Cd1 K2 O7 P2 (space group C2/c) by HSE06 => calculated direct gap Eg^dir 5.92 eV
Rh1 Si3 Th1 (space group I4mm) by r2SCAN => formation energy -0.83 eV per atom
P4 Pd1 (space group P2_1/c) by PBEsol => thermal pressure coefficient at room temperature (PBEsol) 3.12 MPa/K
ordered HfGe0.5Si0.5Te (space group P-4m2) by phonons alone in r2SCAN, at 300 K => electron mean free path at room temperature 17.7 nm
α-boron trioxide by r2SCAN => density ρ 2.53 g/cm3, energy relative to the most stable decomposition products -1925 meV atom⁻¹, cohesion energy 6.72 eV per atom; vs experimental value: density = 2.56 g/cm³ (B2O3-I (hexagonal)), cohesive energy = 6.4718 eV per atom (hexagonal, 0 K)
As2 Na1 Sn2 (space group R-3m) by linear response in PBEsol => total EPC strength 0.72
RaIrSb (space group P213), wavelength: 633, thickness: 10 by r2SCAN, for the best-conducting or the mean polarisation => ħω_p of the lowest plasmon (most conductive polarisation or polarisation average) 11.81 eV
Cs1 O3 Sb1 (space group P2_1/m) by HSE06 => calculated bandgap energy 4.25 eV